First-principles data

Q: What does HSE give for a H–Al defect pair (Hᵢ–Al_Mg) in B1 magnesium monoxide (charge +1, spin 1/2, about Cs symmetry, nucleus: Mg with 1 H at 1.84 Å and 6 O at 2.03 to 2.43 Å, 1.84 Å from the atom with the most spin) (remark: this charge is never the stable one; the isotropic part lacks core polarization)?
A: The A_iso(²⁵Mg) is -0.89 MHz and the anisotropic ²⁵Mg hyperfine coupling constant b (A∥ = a + 2b) is -0.97 MHz.